Compound & Symmetry & Case & Functional & Result \\
\hline
GePd3 (111) surface & Pnma, No. 62 & - & r2SCAN meta-GGA & surface energy σ 1.44 J/m2 \\
H12HgMg6 & R-3, No. 148 & - & r2SCAN meta-GGA & net spin moment 0.00 μ_B/atom \\
AgFO2Ti & Ima2, No. 46 & - & r2SCAN meta-GGA & formation enthalpy -2.46 eV atom⁻¹ \\
Ta3W13SnSb & I4mm & - & r2SCAN meta-GGA & formation enthalpy 0.01 eV atom⁻¹ \\
Ge2S8Sr9 (20-1) surface & P2, No. 3 & - & r2SCAN meta-GGA & ionization energy 3.03 eV \\
S8TlV4 & R3m, No. 160 & - & r2SCAN meta-GGA & cell volume per atom 23.3 Å³/atom \\
Zr2GeN & P63/mmc & - & r2SCAN meta-GGA & bulk modulus 166 GPa \\
Hf9N16Si8 & P-31m, No. 162 & - & r2SCAN meta-GGA & net spin moment 0.00 μ_B/atom \\
MgFe2O4 (magnesium ferrite) & Imma, No. 74 & - & HSE06 hybrid DFT & calculated E_gap 2.67 eV \\
AlNO6Si2Sr2 & P-421m, No. 113 & - & r2SCAN+rVV10 & theoretical density 3.86 g cm⁻³; energy above the convex hull of competing phases -17 meV atom⁻¹; atomisation energy per atom 6.33 eV atom⁻¹ \\
Be2SnSiN4 & I-4 & - & r2SCAN meta-GGA & net spin moment 0.00 μ_B/atom \\
cubic nickel diphosphide (100) surface & Pa-3, No. 205 & slab: large & RPBE & RPBE-calculated adsorption energy E_ads for HCOO -0.39 eV \\
CdZnBe2Te4 & I-4 & - & r2SCAN+rVV10 & theoretical density 5.53 g cm⁻³; energy above the convex hull of competing phases 19 meV atom⁻¹; atomisation energy per atom 3.06 eV atom⁻¹ \\
AlFe6Ge & P4/mmm, No. 123 & - & r2SCAN meta-GGA & average vacancy-set energy 1.50 eV \\
N3Ta2 & P-4m2, No. 115 & - & r2SCAN-L & cell volume per atom 10.3 Å³/atom \\
CsSc9In8Hf3Se24 & R-3m & - & r2SCAN+rVV10 & bulk modulus 29 GPa \\
CuLi3O2 & P42/mcm, No. 132 & - & HSE06 hybrid DFT & calculated smallest valence-to-conduction band separation at the same k-point 3.37 eV \\
GeLi6Se8Si2Te2Zn & C2, No. 5 & - & the study of doping limits (r2SCAN+rVV10, against HSE06's band edges) & E_pin(p-type) − E_VBM 0.90 eV; E_CBM − E_pin for n-type doping 1.18 eV; min(n-type doping limit below CBM, p-type doping limit above VBM) 0.90 eV \\
CuNNi5Zn2 (001) surface & P4/mmm, No. 123 & - & the study of adsorption in HSE06+D4 (starting from r2SCAN's structures) & energy of adsorption of nitrogen from D4-corrected HSE06 -1.20 eV; energy of adsorption of oxygen from D4-corrected HSE06 -0.51 eV; E_ads(N) − E_ads(O) (HSE06+D4) -0.69 eV \\
Ag3GdIr3LiO32S8 & C2, No. 5 & - & r2SCAN meta-GGA & theoretical density 5.14 g cm⁻³; energy above the convex hull of competing phases 14 meV atom⁻¹; atomisation energy per atom 4.48 eV atom⁻¹ \\
Ba3O9Sc4 & R-3m, No. 166 & - & r2SCAN+rVV10 & net spin moment 0.00 μ_B/atom \\
NiSnO3 (nickel(II) stannate) & R32, No. 155 & - & HSE06 hybrid DFT & formation enthalpy -1.55 eV atom⁻¹ \\
Hf3Ta2Ge2As2 & Pnma & - & r2SCAN meta-GGA & cell volume per atom 17.7 Å³/atom \\
Ta3Zn & P4/nmm & (001) surface & r2SCAN meta-GGA & surface energy σ 1.23 J/m2 \\
Sc2TeSe2 & C2 & - & a fit to the RPA's screening (on r2SCAN's bands) & inverse screening length μ 1.23 Å⁻¹ \\
CdHf2O6Sr & R-3, No. 148 & - & r2SCAN meta-GGA & bulk modulus 138 GPa \\
PdAlTe2 & I-42d & - & r2SCAN+rVV10 & formation enthalpy -0.31 eV atom⁻¹ \\
F5GaV & C2/c, No. 15 & - & r2SCAN+U & formation enthalpy -2.91 eV atom⁻¹ \\
Pt5SiTi (112) surface & P4/mmm, No. 123 & - & r2SCAN meta-GGA & surface energy σ 1.81 J/m2 \\
Al35H3N36 & P3m1, No. 156 & - & r2SCAN meta-GGA & bulk modulus 199 GPa \\
Cu2LaO7Sr2 & I4/mmm, No. 139 & - & r2SCAN meta-GGA & formation enthalpy -2.13 eV atom⁻¹ \\
Au5Cu6Pd & P4/mmm, No. 123 & - & r2SCAN meta-GGA & cell volume per atom 14.3 Å³/atom \\